Compound, Case, Method, Remark, Result
beta-Ga2O3, "Li–Al complex (Li_Ga–Al_Ga), charge +1, spin 3/2, on the Ga site with 4 O at a mean 1.84 Å and the Ga site with 6 O at a mean 2.00 Å, about C1 symmetry, nucleus: O with 2 Ga at 1.89 to 2.01 Å and 1 Li at 1.93 Å, 3.05 Å from the atom with the most spin", r2SCAN on HSE06 geometries, the ground state is unsure; in a test radical the isotropic part was over 25% off the all-electron value, isotropic part of the ¹⁷O hyperfine tensor -34.2 MHz; A_dip(¹⁷O) (A∥ = A_iso + 2A_dip) -38.4 MHz
"β-Si3N4(0001) (NH2: 6.0/nm², NH: 6.0/nm²)", "reaction N-H* + N-Ti(NMe2)3* → (N)2Ti(NMe2)2* + HNMe2 (later ligand exchange; following N-H* + Ti(NMe2)4 → N-Ti(NMe2)3* + HNMe2; the grafted Ti is bonded to one NH of the surface), simulation cell of area 1.50 nm²", rev-vdW-DF2//r2SCAN+rVV10, not checked against measurements, "ΔE (reaction, separated products, best site found) 0.46 eV"